Simulation summary

Crystal  System  Functional  Remark  Result
amorphous gallium zinc oxide with an atomic Ga:Zn ratio of 1:1  H atom (of a hydroxyl; nearest O at 0.983 and 2.01 Å; its O has Zn at 2.04 Å (which has 4 O), Zn at 2.08 Å (4 O), Zn at 2.15 Å (4 O)) at interstitial H (charge +1; as a hydroxyl; nearest metals Zn at 2.4 Å, Zn at 2.5 Å, Zn at 2.5 Å, Ga at 3.0 Å and Zn at 3.0 Å)  DFT-r2SCAN  such values missed their lab check, which had only other elements; a learned potential made the glass  quadrupolar coupling C_Q(²H) 0.247 MHz; quadrupolar asymmetry parameter ηQ 0.01
amorphous In-Zn oxide (In:Zn = 1:5)  O atom (bonded to 2 In and 3 Zn; 2.96 Å from the defect) at an O vacancy (charge 0; the missing O was bonded to 4 Zn; nearest metals Zn at 1.7 Å, Zn at 1.7 Å, Zn at 1.8 Å, Zn at 2.4 Å and Zn at 3.2 Å)  HSE06 on r²SCAN geometries  such values missed their lab check; a learned potential made the glass  nuclear quadrupole coupling constant C_Q of ¹⁷O 1.79 MHz
α-cristobalite SiO2(101) with 4.9 single silanols per nm²  N atom (bonded to 2 C and Mg; accepting an H bond from O; one of 4 alike) of intact adsorbed bis(N,N'-diisopropylacetamidinato)magnesium, coverage 0.61 per nm²  r²SCAN ΔSCF on r²SCAN+rVV10 geometries  not checked against measurements; at best metastable, as a reacted form is lower  core-level N 1s binding-energy shift (relative to N bonded to 2 C and Mg in gaseous Mg(iPr-amd)2) 0.45 eV; initial-state part of the N 1s shift (relative to N bonded to 2 C and Mg in gaseous Mg(iPr-amd)2) 1.01 eV; final-state (screening) part of the N 1s shift (relative to N bonded to 2 C and Mg in gaseous Mg(iPr-amd)2) -0.56 eV
F diffusion along the Σ7 (321)[-111] symmetric tilt grain boundary in bcc W  -  RPBE  the same calculation in r2SCAN missed its lab check  relative stability of substitutional F (energy above the lowest-energy F state there) 0.84 eV; energy difference between interstitial F and the most stable state of F there 0.00 eV